Compound	Symmetry	Case	Theory	Remark	Result
4H-silicon carbide	P6_3mc, no. 186	C-on-Si antisite complexed with P substituting for Si, Si(k) and Si(k) sites, total magnetization 0 μ_B (q = +1) and 1 μ_B (q = 0)	HSE06 + one-dimensional multiphonon theory	one charge is never the lowest (negative U); from an extrapolated curve; other routes probably dominate; such values missed their lab check badly, and real capture can be far faster	direct nonradiative multiphonon electron capture cross section at T = 300 K, initial charge state +1 2e-19 cm²; direct nonradiative multiphonon electron capture cross section at T = 150 K, initial charge state +1 4.1e-23 cm²; direct nonradiative multiphonon electron capture cross section at T = 450 K, initial charge state +1 6.2e-18 cm²; direct multiphonon electron capture coefficient at 300 K for the defect in charge state +1 3.9e-12 cm³/s; activation energy of the electron capture cross-section near 300 K, charge state +1 0.26 eV
monoclinic hafnium dioxide	-	Mg substituting for Hf complexed with H in an interstitial position, total spin moment of 1 μB in the 0 charge state and 0 μB in the -1 charge state	HISS + one-dimensional multiphonon theory with HSE06 coupling	one charge is never the lowest (negative U); the host also self-traps holes; from an extrapolated curve; near or past the s-wave limit, so it only shows fast capture; such values missed their lab check badly, and real capture can be far faster	hole capture cross-section σp at 300 K via direct multiphonon emission, defect charge q = -1 before capture 3.5e-13 cm²
diamond cubic Si	Fd-3m	N on Si's site next to interstitial C, net spin 1 μB at charge 0 and 0 μB at charge -1	HISS + one-dimensional multiphonon theory with HSE06 coupling	such values missed their lab check badly, and real capture can be far faster	direct nonradiative multiphonon electron capture cross section at T = 300 K, initial charge state 0 1.7e-14 cm²